At the PET-OMat-S (machine-learned potential) level, CuAuIn (Imma) shows a volume of 19.7 Å^3/atom. At the rev-vdW-DF2 level, Mg substituting for Sr (MgSr) in BaSr$_{2}$Ca$_{3}$ (P4/mmm) (1 out of 8) (remark: doubtful: it includes the strain energy of another functional's geometry) shows a substitution energy E$_{sub}$ of 0.03 eV. According to DFT-r2SCAN, CaAg$_{2}$SiSe$_{4}$ (I222) has a volume of 24.5 Å^3/atom. At the DFT-HSE06 level, neutral Re on the Si site (ReSi) (6-fold site) in TaReSi (P31m) (27-atom supercell, referenced to the pure elements) (remark: doubtful: it includes the strain energy of another functional's geometry) shows a formation energy E$_{f}$ of 2.73 eV.